We ran hybrid DFT (HSE06) on CoAgCu4 [No. 38] (1/1 SL) and found that its electronic DOS in a window of about ±0.4 eV centered on the Fermi energy is 0.248 states/eV per atom, its spin polarization around the Fermi energy is -6.52 % and its largest local magnetic moment (spin contribution) is 1.957 μ_B.